{"formula": "Ga2Al3P5", "sg": "R3m", "case": "at 4 GPa", "xc": "DFT (r2SCAN)", "unit-cell parameter a [angstrom]": 3.814, "lattice constant c [angstrom]": 46.71, "D_calc [g/cc]": 3.176, "mean distance to the closest neighbouring atom [angstrom]": 2.334, "d_min(Ga–first shell) [angstrom]": 2.327, "distance from Ga to its farthest first-shell neighbor [angstrom]": 2.335}
{"formula": "trigonal Sn2MoS2Se4", "sg": "P-3m1", "xc": "rVV10", "lowest zone-centre optic mode frequency (negative when imaginary) [cm-1]": 20.19}
{"formula": "tetragonal LiBeAs", "sg": "P4/nmm", "xc": "HSE03", "calculated bandgap [eV]": 1.45}
{"formula": "orthorhombic LiFeSeS", "sg": "I212121", "xc": "DFT (PBEsol)", "remark": "not the ground state; doubtful; without LO-TO splitting", "highest phonon wavenumber at q = 0 (without LO–TO splitting) [cm-1]": 489}
{"formula": "tetragonal TiCo2Pt", "sg": "P4/mmm", "case": "biaxial ε∥ = -1.5%, (001) plane", "xc": "SevenNet-l3i5 (machine-learned potential)", "V/N [A^3/atom]": 12.9}
{"formula": "orthorhombic cupric telluride", "case": "biaxial ε∥ = +3%, (001) plane", "xc": "rVV10", "lowest zone-centre optic mode frequency (negative when imaginary) [cm-1]": 67.78}
{"formula": "trigonal Ba3TiZr2O9", "sg": "P-3m1", "xc": "hybrid DFT (HSE06)", "D_calc [g/cc]": 6.236, "mean distance to the closest neighbouring atom [angstrom]": 2.200, "unit-cell parameter a [angstrom]": 5.821, "lattice constant c [angstrom]": 7.136, "average nearest-neighbor distance at the 6-coordinate Ti site [angstrom]": 1.984}
{"formula": "Mg3Cd4S5Se2", "sg": "R3m", "case": "on the lattice of Mg3Zn4S5Se2", "xc": "MS-PBEl", "calculated lowest direct band-gap energy E_dir [eV]": 2.304}
{"formula": "cubic Na3TeF", "sg": "Pm-3m", "case": "under 6 GPa", "xc": "DFT-LDA", "lowest zone-centre optic mode frequency (negative when imaginary) [cm-1]": 141.1, "mean electronic dielectric constant ε∞": 4.252, "orientationally averaged refractive index in the long-wavelength limit": 2.062, "Δn (ne − no)": 0.000}
{"formula": "TaMo5", "sg": "Cmmm", "case": "at 15 GPa", "xc": "DFT (PBEsol)", "DOS within ~0.2 eV of EF [states/eV per atom]": 0.492}
{"formula": "GaAl5SbAs5", "sg": "P3m1", "case": "-3% biaxial strain in the (0001) plane", "xc": "DFT (r2SCAN)", "ΔE vs. the undeformed cell [meV/atom]": 23.32, "mean in-plane stress σ∥ (positive = tensile) [GPa]": -5.448}
{"formula": "orthorhombic ScHf4Ti", "sg": "Amm2", "xc": "DFT (r2SCAN)", "lowest zone-centre optic mode frequency (negative when imaginary) [cm-1]": 93.66}
{"formula": "rhombohedral ordered MgAl0.5Ga1.5O4", "sg": "R-3m", "xc": "DFT (r2SCAN)", "formation energy per atom [eV atom⁻¹]": -2.59}
{"formula": "TiWAl", "sg": "I4mm", "xc": "optB88-vdW", "lowest zone-centre optic mode frequency (negative when imaginary) [cm-1]": 191.6}
{"formula": "K2PtCl6-type K2RuBr6", "xc": "PBEsol+DMFT", "largest local d moment surviving at long times in the paramagnet [Bohr magnetons]": 1.752, "largest unscreened (instantaneous) d-shell local moment [Bohr magnetons]": 2.147}
{"formula": "hexagonal CuAu", "sg": "P6/mmm", "xc": "DFT (PBEsol)", "formation energy per atom [eV atom⁻¹]": 0.13, "lab value": "CuAu (CuAu I, P4/mmm): formation enthalpy -17.9 kJ/mol, or -0.0929 eV/atom (298 K)"}